* barium titanium vanadium oxide BaTiV2O8 [C2/m]: HSE06 calculated maximum bandgap in the neighbourhood of the Fermi energy 3.857 eV, calculated E_LUMO − E_HOMO 3.857 eV
* ZrGeO4 [C2/c], Ir substituting for Ge, 1 in 4: PBEsol (remark: doubtful) calculated maximum bandgap in the neighbourhood of the Fermi energy 1.396 eV
* Y4S3O4 [Amm2], neutral V(Y) defect (site 3 of 3), periodic cell with 33 atoms: HSE06 calculated maximum bandgap in the neighbourhood of the Fermi energy 1.589 eV, calculated E_LUMO − E_HOMO 0.099 eV, total spin moment per cell 1 μ_B, max. atomic spin moment ms 0.173 μ_B
* Na2GeHfSe4 [P2/m]: HSE12 calculated maximum bandgap in the neighbourhood of the Fermi energy 1.059 eV, calculated E_LUMO − E_HOMO 1.059 eV
* CsH [P-6m2]: r2SCANh calculated maximum bandgap in the neighbourhood of the Fermi energy 3.693 eV, calculated E_LUMO − E_HOMO 3.693 eV; vs experimental value: CsH (Fm-3m): band gap = 4.4 eV (at zero pressure)
* beryllium gallium aluminum selenide BeGaAlSe4 [I-4], Pb(Al) defect, 1-in-8 replacement: HSE06 calculated maximum bandgap in the neighbourhood of the Fermi energy 0.829 eV, calculated E_LUMO − E_HOMO 0.268 eV, max. atomic spin moment ms 0.119 μ_B
* ordered Sc0.5In0.5N [Pmma]: B3PW91 calculated maximum bandgap in the neighbourhood of the Fermi energy 2.317 eV, calculated E_LUMO − E_HOMO 2.317 eV
* GaAl6P4As3 [R3m]: HSE06 calculated maximum bandgap in the neighbourhood of the Fermi energy 2.034 eV, calculated E_LUMO − E_HOMO 2.034 eV
* CsK2ScP2O8 [P-3m1], neutral P(i) defect, periodic cell with 28 atoms: PBEsol (remark: doubtful) calculated maximum bandgap in the neighbourhood of the Fermi energy 1.369 eV
* NaAg2PS4 [I-42m], Si(P) defect, 1-in-4 replacement: HSE06 (remark: doubtful: the run may have ended in a false, metastable or unconverged electronic or spin state) calculated maximum bandgap in the neighbourhood of the Fermi energy 2.691 eV, calculated E_LUMO − E_HOMO 0.000 eV
* Cd2Zn2Se3Te [Pm]: HSE06 calculated maximum bandgap in the neighbourhood of the Fermi energy 1.690 eV, calculated E_LUMO − E_HOMO 1.690 eV
* ordered Cd0.5Zn0.5S [Pmm2], P(S) defect (next to 4 Cd), 1-in-12 replacement: M06-SX calculated maximum bandgap in the neighbourhood of the Fermi energy 1.430 eV, calculated E_LUMO − E_HOMO 0.000 eV
* ZrSe2I2, As(Se) defect (site 1 of 2) in a sheet, 1-in-12 replacement: WC (remark: doubtful) calculated maximum bandgap in the neighbourhood of the Fermi energy 0.457 eV
* strontium tin oxide Sr4Sn4O11 [Pm], Pb(Sn) defect (5-fold site), 25% Pb doping: HSE06 calculated maximum bandgap in the neighbourhood of the Fermi energy 1.447 eV, calculated E_LUMO − E_HOMO 1.447 eV
* CuCoNiO4 [Imma], neutral Ni-on-Co antisite, 28-atom cell: HISS (remark: doubtful: the cells may be in different spin or electronic states, so their differences needn't come from the stated change) calculated maximum bandgap in the neighbourhood of the Fermi energy 0.847 eV, calculated E_LUMO − E_HOMO 0.847 eV
* cadmium zinc oxide CdZn5O6 [C2/m], neutral O(i) defect, periodic cell with 24 atoms: optB86b-vdW calculated maximum bandgap in the neighbourhood of the Fermi energy 0.339 eV, calculated E_LUMO − E_HOMO 0.339 eV
* indium gallium aluminum arsenide In3GaAl2As6 [Cm]: HISS calculated maximum bandgap in the neighbourhood of the Fermi energy 1.490 eV, calculated E_LUMO − E_HOMO 1.490 eV
* Cs2Rb2HgBi2 intermetallic [R-3m], Sn(Bi) defect, 1-in-8 replacement: HSE06 (remark: doubtful) calculated maximum bandgap in the neighbourhood of the Fermi energy 0.538 eV, calculated E_LUMO − E_HOMO 0.538 eV
* LiNbO3-type ZnSnO3 [R3c]: SG4 calculated maximum bandgap in the neighbourhood of the Fermi energy 1.214 eV, calculated E_LUMO − E_HOMO 1.214 eV; vs experimental value: band gap = 3.4 eV
* yttrium scandium oxide YScO4 [Cm]: HSE06 calculated maximum bandgap in the neighbourhood of the Fermi energy 5.473 eV, calculated E_LUMO − E_HOMO 5.473 eV
* Cs3GaF6 [R-3]: PBE0 calculated maximum bandgap in the neighbourhood of the Fermi energy 8.873 eV, calculated E_LUMO − E_HOMO 8.873 eV
* LaYTa2O8 [C2]: HSE06@PBE calculated maximum bandgap in the neighbourhood of the Fermi energy 5.941 eV, calculated E_LUMO − E_HOMO 5.941 eV
* InAl7P4As4 [Pm], Si(P) defect (site 2 of 4), 1-in-16 replacement: PBEsol calculated maximum bandgap in the neighbourhood of the Fermi energy 1.407 eV, calculated E_LUMO − E_HOMO 0.000 eV
* potassium manganese hydride K2MnH6 [Fm-3m], Re(Mn) defect, 1-in-4 replacement: LAK (remark: doubtful) calculated maximum bandgap in the neighbourhood of the Fermi energy 1.157 eV
* InAl2BP4 [Pm], neutral P vacancy (site 4 of 4), 32-atom cell: HSE06 calculated maximum bandgap in the neighbourhood of the Fermi energy 0.816 eV, calculated E_LUMO − E_HOMO 0.000 eV
* indium gallium aluminum nitride InGaAl2N4 [I-42m], neutral V(In) defect, periodic cell with 40 atoms: HISS (remark: doubtful) calculated maximum bandgap in the neighbourhood of the Fermi energy 1.580 eV
* cadmium mercury zinc telluride CdHg3ZnTe5 [Cm], neutral V(Te) defect (site 4 of 5), periodic cell with 30 atoms: HSE06 calculated maximum bandgap in the neighbourhood of the Fermi energy 0.756 eV, calculated E_LUMO − E_HOMO 0.756 eV
* magnesium silver indium sulfide Mg2AgInS4 [I-42m]: r2SCANh calculated maximum bandgap in the neighbourhood of the Fermi energy 2.866 eV, calculated E_LUMO − E_HOMO 2.866 eV
* indium gallium aluminum phosphide In5GaAlP7 [R3m], neutral V(P) defect (site 7 of 7), periodic cell with 42 atoms: AK13 (remark: doubtful) calculated maximum bandgap in the neighbourhood of the Fermi energy 0.541 eV
* strontium tantalum oxide SrTa4O11 [P6322], Ca(Ta) defect (site 2 of 2), 1-in-8 replacement: HSE06 calculated maximum bandgap in the neighbourhood of the Fermi energy 2.270 eV, calculated E_LUMO − E_HOMO 0.165 eV, total spin moment per cell 3 μ_B, max. atomic spin moment ms 0.454 μ_B
* CrSeBr [P3m1], neutral Se vacancy, 27-atom cell: DD-RSH-CAM calculated maximum bandgap in the neighbourhood of the Fermi energy 1.772 eV, calculated E_LUMO − E_HOMO 0.000 eV, total spin moment per cell 29 μ_B, max. atomic spin moment ms 3.699 μ_B
* Cd6STe5 [P3m1], Ga(Cd) defect (site 4 of 6), 1-in-18 replacement: HSE06 calculated maximum bandgap in the neighbourhood of the Fermi energy 0.874 eV, calculated E_LUMO − E_HOMO 0.000 eV